Simulation summary

compound & space group & system & method & result \\
\hline
monoclinic O5Sr2Y2 & C2/m & - & r2SCAN meta-GGA & formation energy from the elements -3.4 eV/atom \\
tetragonal ordered AlP0.25Sb0.75 & I-42m & - & r²SCAN+D3(BJ) & computed E_g^dir 1.387 eV \\
rhombohedral PbS2Sr & R-3m & - & LDA (VWN) & computed E_g^dir 1.604 eV \\
monoclinic GePbSe8Sn2 & P2/m & +3% shear strain between [100] and [010] & HSE06 hybrid DFT & near-Fermi-level density of states (DOS, window half-width ≈ 0.4 eV) 0.401 states/eV per atom \\
orthorhombic O3SrZn2 & Immm & -3% biaxial strain in the (001) plane & GGA-PBEsol & longest Sr bond length in the first coordination shell 2.622 angstrom; ε_⊥ (normal to the (001) plane) 2.647 % \\
Au3Sn2In & P-6m2 & - & GGA-PBEsol & atomic volume 22 Å^3/atom \\
monoclinic MoS6SnW & Cm & +1% uniaxial strain along [010] & r²SCAN+D3(BJ) & longest S bond length in the first coordination shell 2.625 angstrom; average strain perpendicular to the loading direction -0.169 % \\
tetragonal CdMg2N2 & I4/mmm & - & r2SCAN meta-GGA & atomic volume 13 Å^3/atom \\